1. SrAl4O7 in C2/c, Sc substituting for Al (site 2 of 2), 1 in 8: HSE ΔE_sub -0.41 eV
2. LaAuGa2Al4 in P4/mmm, Hg substituting for Ga, 1 in 8: GGA-PBEsol ΔE_sub 0.08 eV
3. ZrPd3Ge2 in Pmc21, Ti substituting for Zr, 1 in 4: GGA-PBEsol ΔE_sub 0.56 eV
4. chalcopyrite AgInSe2 in I-42d, Al substituting for In, 1 in 8: WC (remark: doubtful: it includes the strain energy of another functional's geometry) ΔE_sub -0.82 eV
5. Al2GaInN4 in I-42m, point defect Si_Al, 1 in every 8 substituted: r2SCAN+D3(BJ) ΔE_sub 2.17 eV
6. Co3N in P6322, point defect P_N, 1 in every 6 substituted: r²SCAN (remark: doubtful) ΔE_sub 0.12 eV
7. Ga6P3As2Sb in Cm, point defect S_As (site 2 of 2), 1 in every 6 substituted: GGA-PBEsol (remark: doubtful) ΔE_sub -0.07 eV
8. Na3B20 in P2/m, point defect F_B (site 2 of 6), 1 in every 40 substituted: SevenNet-l3i5 (machine-learned potential) ΔE_sub -0.12 eV
9. stannite Cu2CdSnS4 in I-42m, Fe substituting for Cu, 1 in 8: r²SCAN ΔE_sub 0.50 eV
10. In3MoZr4 in P4/mmm, point defect Ta_Zr (13-fold site), 1 in every 16 substituted: OFR2 (remark: doubtful: it includes the strain energy of another functional's geometry) ΔE_sub 0.35 eV
11. cubic Laves phase Cr2Ta, point defect Ag_Ta, 1 in every 8 substituted: r²SCAN ΔE_sub 2.19 eV
12. Au2RhSr8 in C2/m, point defect Ag_Au, 1 in every 6 substituted: GGA-PBEsol ΔE_sub 1.09 eV
13. GeAs2Te4 in R-3m, point defect Mn_Ge, 1 in every 4 substituted: SevenNet-0 (machine-learned potential) (remark: doubtful: it includes the strain energy of another functional's geometry) ΔE_sub -0.18 eV
14. KB3H8 in P21/m, Al substituting for B (4-fold site), 1 in 12: HSE ΔE_sub 0.54 eV
15. Cu4Ni2Ca in I4/mmm, point defect Al_Ni, 1 in every 8 substituted: GGA-PBEsol ΔE_sub -1.15 eV
16. Ni13Fe3 in P-6m2, point defect Au_Ni (next to 12 Ni), 1 in every 39 substituted: mBEEF (remark: doubtful: it includes the strain energy of another functional's geometry) ΔE_sub 0.32 eV